Simulation summary

CsVHP3O10 (C2/c) / r2SCAN+U / electron effective mass along b: 34 m0 / me*[001]: 42 m0